BaPbSn2O6 (space group Amm2), -1% biaxial strain in the (001) plane / HSE06@PBE / calculated band gap: 2.56 eV
A-site-ordered spinel Cr4InCuSe8, up-up-down-down spin configuration / HSE12s / calculated smallest direct gap: 1.067 eV / largest spin moment on one atom: 3.122 μB